DFT results

DFT-r2SCAN gives SrIr3Zn2 (P6/mmm) a normalized volume derivative of the magnetic moment, (V/M)(dM/dV) of 2.01 and a bulk modulus B of 159 GPa. DFT-r2SCAN gives MnCo5Ga4 (No. 123) a normalized volume derivative of the magnetic moment, (V/M)(dM/dV) of 1.63 and a bulk modulus B of 175 GPa. DFT-r2SCAN gives ScHf3Ti2 (No. 189) a normalized volume derivative of the magnetic moment, (V/M)(dM/dV) of 5.41 and a bulk modulus B of 91.3 GPa. DFT-r2SCAN gives Hf6FeTe2 (No. 189) a normalized volume derivative of the magnetic moment, (V/M)(dM/dV) of 4.71 and a bulk modulus B of 128 GPa. DFT-r2SCAN predicts that Fe4Al3Si (No. 123) has a normalized volume derivative of the magnetic moment, (V/M)(dM/dV) of 0.99 and a bulk modulus B of 164 GPa. DFT-r2SCAN gives Sc3Ga4 (No. 71) a normalized volume derivative of the magnetic moment, (V/M)(dM/dV) of -0.84 and a bulk modulus B of 79.4 GPa. DFT-r2SCAN gives Ni2Rh2Zn (C2/m) a normalized volume derivative of the magnetic moment, (V/M)(dM/dV) of 1.97 and a bulk modulus B of 206 GPa. DFT-r2SCAN predicts that SiB6 (No. 166) has a normalized volume derivative of the magnetic moment, (V/M)(dM/dV) of -0.21 and a bulk modulus B of 180 GPa. DFT-r2SCAN gives Mn3Ni3Sn2 (No. 160) a normalized volume derivative of the magnetic moment, (V/M)(dM/dV) of 0.56 and a bulk modulus B of 127 GPa. DFT-r2SCAN predicts that GdMnSi (No. 129) has a normalized volume derivative of the magnetic moment, (V/M)(dM/dV) of 0.25 and a bulk modulus B of 79.2 GPa. DFT-r2SCAN gives C15 YFe2 (Fd-3m) a normalized volume derivative of the magnetic moment, (V/M)(dM/dV) of 0.88 and a bulk modulus B of 93.8 GPa. DFT-r2SCAN gives Zr9Co2P4 (P4/mbm) a normalized volume derivative of the magnetic moment, (V/M)(dM/dV) of 2.14 and a bulk modulus B of 142 GPa. DFT-r2SCAN predicts that Y3ScCSb2 (No. 71) has a normalized volume derivative of the magnetic moment, (V/M)(dM/dV) of 0.85 and a bulk modulus B of 78.0 GPa. DFT-r2SCAN gives MnNi9Cu2 (No. 123) a normalized volume derivative of the magnetic moment, (V/M)(dM/dV) of 0.81 and a bulk modulus B of 198 GPa. DFT-r2SCAN predicts that SrLa4 (I4/mmm) has a normalized volume derivative of the magnetic moment, (V/M)(dM/dV) of 1.25 and a bulk modulus B of 20.5 GPa. DFT-r2SCAN predicts that CrPd6Sb (No. 123) has a normalized volume derivative of the magnetic moment, (V/M)(dM/dV) of 0.54 and a bulk modulus B of 165 GPa. DFT-r2SCAN gives BaMn2Al9 (No. 191) a normalized volume derivative of the magnetic moment, (V/M)(dM/dV) of 1.45 and a bulk modulus B of 72.7 GPa. DFT-r2SCAN predicts that LiCo5S8 (No. 216) has a normalized volume derivative of the magnetic moment, (V/M)(dM/dV) of 1.32 and a bulk modulus B of 97.9 GPa. DFT-r2SCAN predicts that ScFeCo2C (No. 123) has a normalized volume derivative of the magnetic moment, (V/M)(dM/dV) of 2.53 and a bulk modulus B of 166 GPa. DFT-r2SCAN predicts that FeCr2Te4 (C2/m) has a normalized volume derivative of the magnetic moment, (V/M)(dM/dV) of 0.58 and a bulk modulus B of 44.0 GPa. DFT-r2SCAN gives ScNb2Fe9 (No. 166) a normalized volume derivative of the magnetic moment, (V/M)(dM/dV) of 1.08 and a bulk modulus B of 158 GPa. DFT-r2SCAN gives Ti4CoNi (P4/mmm) a normalized volume derivative of the magnetic moment, (V/M)(dM/dV) of 2.38 and a bulk modulus B of 146 GPa. DFT-r2SCAN predicts that Ti5MnSb2 (I4/mcm) has a normalized volume derivative of the magnetic moment, (V/M)(dM/dV) of 2.90 and a bulk modulus B of 112 GPa. DFT-r2SCAN gives Sc5CuAl4 (No. 123) a normalized volume derivative of the magnetic moment, (V/M)(dM/dV) of 4.90 and a bulk modulus B of 82.1 GPa.